DFT results

PBEsol run on Ru5TaSi4 (P4/mmm, No. 123) finished: shear modulus (Hill average) = 95.68 GPa, Young's modulus (Hill average) = 257.4 GPa, elastic constant C11 = 496.2 GPa, elastic constant C12 = 153.9 GPa, elastic constant C13 = 190.2 GPa, elastic constant C33 = 430.1 GPa
PET-OMAD-S (machine-learned potential) run on AgSnAsTe3 (P21/m) finished: shear modulus (Hill average) = 18.41 GPa, Young's modulus (Hill average) = 46.36 GPa, Poisson's ratio (Hill average) = 0.259
PET-OMat-S (machine-learned potential) run on HgRb2GeSe4 (I-42m, No. 121) finished: shear modulus (Hill average) = 7.68 GPa, Young's modulus (Hill average) = 20.09 GPa, elastic constant C11 = 28.28 GPa, elastic constant C12 = 10.10 GPa, elastic constant C13 = 6.38 GPa, elastic constant C33 = 61.23 GPa
MACE-MPA-0 (machine-learned potential) run on Cd2NaCsSb2 (P-3m1, No. 164) finished: shear modulus (Hill average) = 12.20 GPa, Young's modulus (Hill average) = 31.24 GPa, elastic constant C11 = 49.20 GPa, elastic constant C12 = 18.72 GPa, elastic constant C13 = 14.65 GPa, elastic constant C33 = 28.14 GPa
PET-OMAD-S (machine-learned potential) run on AlZn8Pt6 (R-3, No. 148) finished: shear modulus (Hill average) = 38.63 GPa, Young's modulus (Hill average) = 106.2 GPa, elastic constant C11 = 197.7 GPa, elastic constant C12 = 112.7 GPa, elastic constant C13 = 101.7 GPa, elastic constant C33 = 251.0 GPa
MACE-MPA-0 (machine-learned potential) run on Co10MoWSi8 (I4/mmm) finished: shear modulus (Hill average) = 96.75 GPa, Young's modulus (Hill average) = 257.9 GPa, highest zone-centre vibration of the computed cell = 421.8 cm⁻¹, energy of mixing from Co5WSi4 and Co5MoSi4 in the P4/mmm structure = -2.136 meV/atom, Poisson's ratio (Hill average) = 0.333, longitudinal speed of sound in a polycrystal = 6.817 km/s
PET-OMAD-S+D3(BJ) (machine-learned potential) run on BiBr3 (bismuth bromide) (R-3, No. 148) finished: shear modulus (Hill average) = 7.02 GPa, Young's modulus (Hill average) = 18.01 GPa, elastic constant C11 = 24.78 GPa, elastic constant C12 = 10.79 GPa, elastic constant C13 = 7.82 GPa, elastic constant C33 = 22.18 GPa
PET-OMat-S (machine-learned potential) run on MnFe2Co (Pmm2) finished: shear modulus (Hill average) = 85.79 GPa, Young's modulus (Hill average) = 219.4 GPa, Poisson's ratio (Hill average) = 0.279, longitudinal speed of sound in a polycrystal = 5.823 km/s, transverse speed of sound in a polycrystal = 3.226 km/s, elastic Debye temperature = 475.9 K
PET-MAD-S 1.6 (machine-learned potential) run on Zr3Se4 (C2/m) finished: shear modulus (Hill average) = 33.96 GPa, Young's modulus (Hill average) = 88.70 GPa, Poisson's ratio (Hill average) = 0.306, longitudinal speed of sound in a polycrystal = 4.472 km/s, transverse speed of sound in a polycrystal = 2.364 km/s, elastic Debye temperature = 276.6 K
PET-OMat-S (machine-learned potential) run on Sc3AgIn2 (P-3m1) finished: shear modulus (Hill average) = 25.49 GPa, Young's modulus (Hill average) = 68.20 GPa, elastic constant C11 = 128.8 GPa, elastic constant C12 = 49.51 GPa, elastic constant C13 = 32.48 GPa, elastic constant C33 = 143.9 GPa
PET-MAD-S 1.6 (machine-learned potential) run on Sn5Si3C4Ge4 (Cm) finished: shear modulus (Hill average) = 53.20 GPa, Young's modulus (Hill average) = 134.1 GPa, highest zone-centre vibration of the computed cell = 732.8 cm⁻¹, energy of mixing from Si2CGe and Sn2CGe in the Pmc21 structure = -17.94 meV/atom, Poisson's ratio (Hill average) = 0.261, Vickers hardness (empirical estimate) = 8.034 GPa
MACE-MPA-0 (machine-learned potential) run on CdZnBe2STe3 (C2, No. 5) finished: shear modulus (Hill average) = 22.62 GPa, Young's modulus (Hill average) = 59.51 GPa, highest zone-centre vibration of the computed cell = 511.4 cm⁻¹, energy of mixing from Be2Cd2STe3 and Be2Zn2STe3 in the Pmm2 structure = 4.820 meV/atom, Poisson's ratio (Hill average) = 0.315, longitudinal speed of sound in a polycrystal = 4.090 km/s